Mn2 S6 Ta1 in C2/m, H_{i}^{×}, 27-atom cell, μi = μi(pure element) by rVV10 => E_f 0.20 eV
Hf3 Pt1 S8, Pt_{Hf}^{×} (site 1 of 2) in a sheet, 36-atom cell, μi = μi(pure element) by MACE-MPA-0 (machine-learned potential) => E_f 4.06 eV
Br1 H2 I1 Sr2 in P4mm, Br_{i}^{×}, 24-atom cell, μi = μi(pure element) by hybrid DFT (HSE06) (remark: doubtful: it includes the strain energy of another functional's geometry) => E_f 0.62 eV
HfPtGa6 in R-3m, neutral Hf interstitial, 32-atom cell, from the pure elements by DFT (r2SCAN) => E_f -0.17 eV
ordered In0.4Ga0.6N in Imm2, V_{Ga}^{×} (site 2 of 2), 30-atom cell, μi = μi(pure element) by DFT (PBEsol) => E_f 7.70 eV
Sc2TeSe in P-6m2, neutral C interstitial, 48-atom cell, from the pure elements by hybrid DFT (HSE06) (remark: doubtful: it includes the strain energy of another functional's geometry) => E_f 1.68 eV
Al7 Ga1 N4 P4 in Cm, Ga_{Al}^{×} (site 1 of 7), 48-atom cell, μi = μi(pure element) by DFT (PBEsol) => E_f 1.46 eV
ordered PbS0.8Te0.2 in Immm, V_{S}^{×} (site 2 of 2), 30-atom cell, μi = μi(pure element) by r2SCAN+rVV10 => E_f 2.65 eV
SrAuZn3 in I4mm, neutral B interstitial, 25-atom cell, from the pure elements by PET-MAD-S 1.6 (machine-learned potential) => E_f 1.58 eV
Ir3 Y1 in C2/m, H_{i}^{×}, supercell size: 36 atoms, chemical potential limit: Y-rich by DFT (PBEsol) => E_f 0.18 eV
Al3 Cu1 Nb2 in R-3m, V_{Al}^{×}, 24-atom cell, μi = μi(pure element) by MS1 (remark: doubtful: it includes the strain energy of another functional's geometry) => E_f 3.04 eV
Al3 Co1 in Cmcm, V_{Co}^{×}, supercell size: 24 atoms, chemical potential limit: Al-rich by MS1 (remark: doubtful: it includes the strain energy of another functional's geometry) => E_f 0.47 eV
Nb1 Ru3 Si2 in P4/mmm, V_{Ru}^{×} (14-fold site), 24-atom cell, μi = μi(pure element) by DFT (PBEsol) => E_f 2.05 eV
Al3As2Sb in Pm, neutral As vacancy (site 1 of 4), 48-atom cell, from the pure elements by DFT (r2SCAN) => E_f 4.18 eV
Mo1 Si4 Ti3 in Cmc21, Ti_{Mo}^{×}, 32-atom cell, μi = μi(pure element) by hybrid DFT (HSE06) (remark: doubtful: it includes the strain energy of another functional's geometry) => E_f -1.29 eV
Ag1 Al6 Ni1 Ru2 in Amm2, V_{Ru}^{×} (next to 1 Ag, 9 Al and 4 Ru), 30-atom cell, μi = μi(pure element) by r2SCAN+rVV10 => E_f 2.14 eV